Q: What does r²SCAN with the gap of HSE06, with independent particles give for WSnO4 [Pnna, No. 52] (gap: HSE06, wavelength: 365, period: 100, width: 30, height: 150)?
A: The index of refraction of the film at 365 nm is 2.99 and the extinction coefficient k of the film at 365 nm is 0.53.

Task: estimate the r²SCAN, with independent particles result for ε-TiO (gap: HSE06, wavelength: 365, period: 100, width: 30, height: 150).
Answer: index of refraction of the film at 365 nm 2.08 and extinction coefficient k of the film at 365 nm 2.92

Task: estimate the r²SCAN, with independent particles result for CoNi3O7 [P-1, No. 2] (gap: HSE06, wavelength: 365, period: 100, width: 30, height: 150).
Answer: index of refraction of the film at 365 nm 2.38 and extinction coefficient k of the film at 365 nm 2.16

Q: What does PBEsol, with independent particles give for YLiSi [P6_3/mmc, No. 194] (gap: HSE06, wavelength: 365, period: 100, width: 30, height: 150)?
A: The index of refraction of the film at 365 nm is 2.49 and the extinction coefficient k of the film at 365 nm is 1.92.

Task: estimate the r²SCAN+rVV10, with independent particles result for Ir2Te5 [P1, No. 1] (gap: HSE06, wavelength: 365, period: 100, width: 30, height: 150).
Answer: index of refraction of the film at 365 nm 3.51 and extinction coefficient k of the film at 365 nm 2.86

Task: estimate the r²SCAN with the gap of HSE06, with independent particles result for IrSbTe [P2_13, No. 198] (gap: HSE06, wavelength: 365, period: 100, width: 30, height: 150).
Answer: index of refraction of the film at 365 nm 4.45 and extinction coefficient k of the film at 365 nm 2.72

Q: What does r²SCAN, with independent particles give for ordered Na0.5Li1.5AgSb [P-4m2, No. 115] (gap: own, wavelength: 365, period: 100, width: 30, height: 150)?
A: The index of refraction of the film at 365 nm is 3.98 and the extinction coefficient k of the film at 365 nm is 2.65.

Q: What does r²SCAN+U with the gap of HSE06, with independent particles give for AlV7O16 [C2/c] (gap: HSE06, wavelength: 365, period: 100, width: 30, height: 150)?
A: The index of refraction of the film at 365 nm is 2.95 and the extinction coefficient k of the film at 365 nm is 0.27.